Computed values

Q: What does r2SCAN+rVV10 give for polar orthorhombic HfO2 (S.G. 29, Pca21), 3.12% O site vacancies, uncompensated (in-plane lattice fixed to that of the (001)-oriented polar phase under +2% biaxial strain, own lowest-energy orientation, Hf32O62 supercell)?
A: The average Bader charge of Hf is 2.65 e and the average Bader charge of O is -1.37 e.